{"formula": "LaIr3Si2", "sg": "Imma", "xc": "r²SCAN", "Im ε_inter at ħω = 3 eV": 13, "Im ε_inter at ħω = 5 eV": 9.0}